Computed values

According to HSE06 hybrid DFT, an O vacancy with added F near the interface of SiO2 on Si0.5Ge0.5(001) strained to Si (0.3 Å into the Si0.5Ge0.5 from interface 1) (remark: one site in one model; shallow levels aren't counted) has a stable charge state q at E_F = E_V (Si₀.₅Ge₀.₅) of 1 e and a most stable defect charge when the Fermi energy is at the bottom of the Si₀.₅Ge₀.₅ conduction band of -1 e. At the r2SCAN meta-GGA level, a Si vacancy with added 2 H near the interface of pseudomorphic Si0.5Ge0.5 on Si(001) (distance from interface 1 into the Si: 3.4 Å) (remark: one site in one model; shallow levels aren't counted) shows a stable charge state q at E_F = E_V (Si₀.₅Ge₀.₅) of 0.00 e and a most stable defect charge when the Fermi energy is at the bottom of the Si₀.₅Ge₀.₅ conduction band of -1 e.